Q: What does HSE06 ΔSCF on r2SCAN+rVV10 geometries give for a C atom (in C4H14HfN3; bonded to 3 H and N; one of 4 alike) of the adsorbed product of the step O-Hf(C5H5)(NMe2)2* + NH3 → O-Hf(NH2)(NMe2)2* + CpH (earlier: HfCp(NMe2)3 binds at O-H and loses NMe2 as HNMe2) on (101) surface of α-cristobalite SiO2 with a single-silanol density of 4.9 nm⁻² (θ = 0.61 nm⁻²) (remark: its lab check passed, but had no case like this; the product may have lower forms)?
A: The core-level C 1s binding energy (from the vacuum level of the adsorbate-free surface, calibrated to one measured line) is 290.87 eV.